Computed values

When the oxidative addition MoCl₄(g) + GeH₄(g) → MoH(GeH₃)Cl₄(g) is calculated with ωB97X-D3(BJ), the Hirshfeld charge q_Mo in reactant 1 is 0.61 e, the second reactant's reacting Ge–H bond length is 1.53 Å, the Mayer bond order of the second reactant's reacting germanium–hydrogen bond is 0.96 and the Hirshfeld (stockholder) charge of germanium in the second reactant is 0.24 e.